Crystal  Space group  Case  Functional  Remark  Result
gas-phase dissociative electron attachment e⁻ + Hf(NH2)(NMe2)3 → Hf(NH2)(NMe2)2⁻ + NMe2  -  -  r2SCAN-D4//ωB97X-D3(BJ)  not checked against measurements  thermochemical threshold energy at 0 K 3.74 eV
amorphous In-Ga-Zn-O (In:Ga:Zn = 3:2:1)  -  Ga atom (bonded to 4 O; 3.95 Å from the defect) at an O vacancy (charge 0; the missing O was bonded to 3 In and 1 Ga; nearest metals In at 1.4 Å, Ga at 2.1 Å, In at 2.3 Å, In at 2.6 Å and Zn at 3.3 Å)  LAK on r2SCAN geometries  such values missed their lab check; a learned potential made the glass; it may ionize in a larger cell  quadrupole coupling C_Q of ⁷¹Ga 25.2 MHz
decomposition of chemisorbed or physisorbed CH$_3$OH to surface-bound CH$_3$O and H on Co/Si-terminated CoSi$_2$(110)  -  -  r2SCAN+rVV10//rev-vdW-DF2  the same calculation in rev-vdW-DF2 missed its lab check  activation barrier from the adsorbed reactant 0.51 eV; energy of the transition state relative to the gas-phase reactant -0.28 eV
polar Pca2₁ phase of ZrO$_2$ with 3.12 cat.% Mg and compensating vacancies on 1.56% of O sites  -  film orientation (111), biaxial strain 0%, alloy model: one Zr$_{31}$MgO$_{63}$ SQS, domain state: single, tensor axes: 1 = long axis, 3 = P direction from the fluorite reference  r2SCAN+rVV10  -  clamped-ion piezoelectric constant e33 0.62 C/m²; internal-strain part of the piezoelectric constant e33 -2.11 C/m²; clamped-ion elastic constant C33 417 GPa
clean amorphous InGaZnO$_4$ surface  -  surface Zn atom (bonded to 3 O, and to O of the adsorbate; 1.6 Å below the adsorbate-free surface's top heavy atom) beside intact adsorbed EtOH, surface coverage 0.86 nm⁻²  HSE06 ΔSCF on r2SCAN+rVV10 geometries  its lab check passed, but had no case like this; one small patch, and a learned potential made the glass  core-level Zn 2p3/2 binding-energy shift (relative to the substrate's own line) 0.34 eV
gas-phase reaction Ir(thd)(C2H4)2 → Ir(thd)(C2H4) + C2H4  -  thd: 2,2,6,6-tetramethyl-3,5-heptanedionato  PBE0-D3(BJ)  not checked against measurements  bond dissociation enthalpy at 298 K 238.8 kJ/mol; reaction entropy at 298 K and 1 bar 187 J/(mol K)
RuAl (ruthenium monoaluminide)  Pm$\bar{3}$m  V_Al–C complex, C surrounded by 4 Ru and 1 Al, including the cost of creating the vacancy, relative to C in diamond and pure elemental Al  PBEsol on rescaled r2SCAN geometries  not checked against measurements  solution energy (without zero-point energy) 3.85 eV
clean Si(001)-2×1  -  reaction H2O(g) → OH* + H* (dissociative adsorption) at the two atoms of one dimer (bare Ge and bare Ge), 2.36 nm² cell  rev-vdW-DF2//r2SCAN+rVV10  not checked against measurements; the adsorbed state is at another site  adsorption energy before reaction (negative if bound) -0.77 eV
diamond cubic Si  Fd-3m  Ti on Si's site, neutral, 1e20 defects/cm³, 300 K, relaxation-time approximation  HSE06 (partly with r2SCAN force constants) + T-matrix and Boltzmann transport  the same calculation in r2SCAN missed its lab check; from a small supercell, whose images affect the defect strongly  phonon frequency (below which 50% of the heat is carried) 1.5 THz; phonon mean free path (below which 50% of the heat is carried) 1500 nm
gas-phase reaction PH2(OiPr) → PH3 + Me2CO  -  -  PBE0-D3(BJ)  not checked against measurements  activation enthalpy at 298 K (one step) 291.5 kJ/mol; activation entropy at 298 K and 1 bar (one step) -5 J/(mol K)
gas-phase dissociation YCl3(NHMe2)⁻ → YCl2(NHMe2) + Cl⁻  -  -  ωB97M-V//ωB97X-D3(BJ)  not checked against measurements  dissociation energy at 0 K 2.58 eV
a stack of α-In2Se3-type Ga2Se3 (fourfold side down), α-In2Se3-type Ga2Se3 (fourfold side up) and α-In2Se3-type Ga2Se3 (fourfold side down) (bottom to top) in AbBcA BaCcB CaAbC stacking  -  sites lettered from the bottom, anions in capitals  r2SCAN+rVV10  not checked against measurements  share of the conduction band minimum on layer 2 from the bottom 46 %; share of the conduction band minimum on layer 3 from the bottom 39 %
3C-carborundum  F$\bar{4}$3m  phosphorus in an interstitial position  DFT (r2SCAN)  the guest may have taken a host atom's site  Bader charge of the P atom (defect charge +5) 2.46 e; Bader charge of the P atom (defect charge +3) 1.46 e
Ge(100)-(2×1), with one H on each dimer atom  -  etch step (*Ge)2GeF2 + HF(g) + H2O(g) → (*Ge)GeF3 + *GeH + H2O(g) (HF breaking the Ge-Ge back bond, with H2O as the proton's relay; once the site has reacted with 1 HF), 1.28 nm² cell  r2SCAN+rVV10  -  Ge-F distance at the transition state (a bond that the reaction forms) 1.76 Å; O-H distance at the transition state (a bond that the reaction forms) 0.97 Å; Ge-H distance at the transition state (a bond that the reaction forms) 1.99 Å; F-H distance at the transition state (a bond that the reaction breaks) 2.72 Å; O-H distance at the transition state (a bond that the reaction breaks) 1.13 Å; Ge-Ge distance at the transition state (a bond that the reaction breaks) 3.43 Å
rupture of the Si–N bond of SiH(NH$_2$)$_2$–NHSiH$_3$ (a model compound for polysilazane or hydrogen-rich nitride) by the combined action of HF and H$_3$O⁺ in aqueous media  -  reactants plus 3 explicit H2O, preformed etchant complex conc. 1 M, associative mechanism  ωB97M-V/SMD//B3LYP-D4  this method missed its lab check  electronic energy of the third intermediate relative to the separated reactants (adduct) -229.7 kJ/mol; electronic energy of the fourth transition state relative to the separated reactants (Si-N breaks) -204.5 kJ/mol; electronic energy of the product complex relative to the separated reactants -217.4 kJ/mol
the gas-phase abstraction RhH(CO)4 + H → Rh(CO)4 + H2  -  -  ωB97X-D3(BJ)  -  Hirshfeld charge on the Rh in the first product 0.12 e; H-H distance (new bond in the second product) 0.76 Å; H-H Mayer bond order (new bond in the second product) 1.00
Te-doped 3C-SiC (F-43m, 7.6×10²⁰ cm⁻³, 1.56% of C sites substituted)  -  neutral dopants arranged periodically, fixed undoped r2SCAN cell, without spin-orbit interaction  LAK on r2SCAN geometries  not checked against measurements  number of free electrons per dopant 2
amorphous In-Ga-Zn-O (In:Ga:Zn = 4:2:3)  -  In atom (bonded to 5 O and 1 H; to 5 O without the defect; 1.87 Å from the defect) at an O vacancy holding one H (charge -1; as H on metal; the missing O was bonded to 2 In and 1 Ga; nearest metals In at 1.9 Å, In at 2.1 Å, Ga at 2.9 Å, In at 3.1 Å and Ga at 3.2 Å)  LAK on r2SCAN geometries  such values missed their lab check, which had only other elements; a learned potential made the glass; it may ionize in a larger cell; metals trap two of the electrons, and in HSE06 such forms are almost never as stable as charge +1; includes a lasting rearrangement of the glass  quadrupole coupling C_Q of ¹¹⁵In 68 MHz
AlAs (aluminium arsenide)  -  hydrogen in an interstitial position, charge -1, C2v symmetry, local vibrational mode: the 3rd highest of 4, a bend or wag of H across its bonds to Al and Al  DFT (r2SCAN)  the cell may be too small  share of the mode's kinetic energy (on the defect's H) 0.98; angle of the motion from a ⟨110⟩ direction (for the defect's H) 0 degrees
α-cristobalite SiO$_2$(101) with 4.9 single Si-OH groups per nm²  -  reaction O-HfI3* + H → O-HfI2* + HI (ligand's removal by a hydrogen atom; following O-H* + HfI4 → O-HfI3* + HI; the grafted Hf is bonded to one O and one OH of the surface), surface cell area 1.63 nm²  RPBE//r2SCAN+rVV10  not checked against measurements  adsorption energy before reaction (negative if bound) 0.05 eV; reaction energy (from the separated reactants to the separated products) 0.09 eV; reaction energy (from the separated reactants to the adsorbed products, before desorption) -0.22 eV; desorption energy of the gaseous product 0.31 eV
the gas-phase reaction C2H6 → 2 CH3  -  -  RPBE//PBE0-D3(BJ)  -  reaction enthalpy at 298 K 347.4 kJ/mol
hexagonal Laves phase ScRu$_2$  -  -  RPBE + Boltzmann transport  the same calculation in r2SCAN missed its lab check; the mean free path is too short for Boltzmann transport to be reliable  phonon-limited resistivity at 673 K (along a) 185 μΩ cm; phonon-limited resistivity at 673 K (along c) 110 μΩ cm; phonon-limited resistivity at 673 K (averaged over directions) 151 μΩ cm
a-Si:H supercell of composition H$_{12}$Si$_{108}$ (hydrogen atomic fraction 10%)  -  reaction Si-Si + NH3 → Si-NH2 + H-Si of one molecule with one Si-Si bond, cleaving one typical 2.36 Å bond, attacked Si 4-fold and leaving Si 4-fold coordinated by Si, angles to the bond at the leaving atom 88°, 102° and 111°  r2SCAN+rVV10  a learned potential made the glass; the search may have missed a lower form  theoretical gap of the cell at Γ (in the product) 0.53 eV
short-circuited ZrN(111)/wz-Al$_{0.67}$Sc$_{0.33}$N(0001)/ZrN(111) heterostructure with each electrode terminated by its N plane  -  8 cation layers, ordered alloy whose minority cations form zigzag chains, rocksalt ZrN pseudomorphic to the film, single ferroelectric domain, abrupt junctions  RPBE on r2SCAN+rVV10 geometries  the same calculation in r2SCAN+rVV10 missed its lab check; an electrode reconstructed; includes any change in the interface's bonding  change in the electron barrier on polarization switching (pointing away from the electrode minus toward it) 0.72 eV
freestanding (111)-oriented film of cubic ZrO$_2$ (P$\bar{4}$3m, 2 cation layers thick)  -  zero adsorbate coverage  r2SCAN+rVV10  not checked against measurements; the film left that phase as it relaxed, and what it became depends on the search  spacing between cation layers 1 and 2 (counted from the surface, mean of both faces) 2.852 Å
Si$_2$N$_2$O (disilicon dinitride oxide)  Cmc2$_1$  silicon-site boron, charge 0, spin 1/2, about C1 symmetry, nucleus: O with 2 Si at 1.61 to 1.64 Å, 2.73 Å from the atom with the most spin  r2SCAN on HSE06 geometries  in a test radical the isotropic part was over 25% off the all-electron value  isotropic ¹⁷O hyperfine coupling a -0.93 MHz; axial ¹⁷O hyperfine coupling b (A∥ = a + 2b) -4.01 MHz
one Xe atom on free-standing pristine graphene  -  at the transition state for passing through  r2SCAN+rVV10  bonds of the sheet break open; within the noise  imaginary wavenumber along the path with the sheet held still 35 cm-1
gaseous YI2  -  name: yttrium diiodide  ωB97M-V//ωB97X-D3(BJ)  -  change in the cation's energy on relaxing from the neutral's geometry -0.05 eV; change in the anion's energy on relaxing from the neutral's geometry -0.26 eV
F at the Σ17 (530)[001] symmetric tilt grain boundary in bcc Mo  -  one solute atom per 0.87 nm²  RPBE  only its sign in r2SCAN was checked against measurements  Rice-Wang change in the work of separation per solute atom (negative if embrittling) (solute left where the cleavage finds it) -3.17 eV
clean Co(0001) surface  -  bis(ethylcyclopentadienyl)ruthenium adsorbed on a full inhibitor layer of acetic acid (bound by AcOH → C2H3O2* + ½ H2; 6.8 per nm²), 1.47 nm² surface unit cell  optB88-vdW//r2SCAN+rVV10  not checked against measurements  molecular adsorption energy (negative if bound) -0.79 eV
trimethyl(pyrrolidino)silane adsorbed on β-Si3N4(0001) with 6.0 NH2 and 6.0 NH per nm²  -  adsorbed without dissociation, 0.67/nm²  r2SCAN+rVV10  -  shortest hydrogen bond (N-H···N, from the surface's H to the acceptor) 2.16 Å
gas-phase dissociative electron attachment e⁻ + Ru(allyl) → Ru⁻ + allyl  -  -  r2SCAN-D4//ωB97X-D3(BJ)  not checked against measurements; an atom's spin-orbit lowering may be too small  thermochemical threshold energy at 0 K 1.82 eV